{"formula": "DyIr2Si2 (116) surface", "sg": "I4/mmm, No. 139", "xc": "r2SCAN meta-GGA", "E_surf [J m-2]": 1.92}
{"formula": "NaErCl4 (100) surface", "sg": "P2/c, No. 13", "xc": "r2SCAN meta-GGA", "E_surf [J m-2]": 0.21}
{"formula": "HfZn8Si7Sb16 (103) surface", "sg": "I-4, No. 82", "xc": "r2SCAN meta-GGA", "remark": "may be polar", "E_surf [J m-2]": 0.64}
{"formula": "Cu4TiTe4 (0001) surface", "sg": "R3m, No. 160", "xc": "r2SCAN meta-GGA", "E_surf [J m-2]": 0.47}